DFT results

We ran r²SCAN+D4 on Zn2MgF6(10-10) surface (P-31m) (slab thickness = 17.7 Å) and found that its ionization energy is 7.99 eV.

We ran r²SCAN on the point defect N_O in a sheet of Sn2CdO2Br2 (x_N = 16.7%) (remark: doubtful) and found that its ionization energy is 5.91 eV.